First-principles data

Calculations on trigonal Al<sub>2</sub>CNV<sub>4</sub> (No. 164) with r2SCAN yield an incompressibility of 190 GPa. With HSE06, we obtain for W3Si8N14 (P-6m2) a calculated E<sub>g</sub>^dir of 2.00 eV and a calculated electronic band gap E<sub>g</sub> with SOC included of 1.40 eV.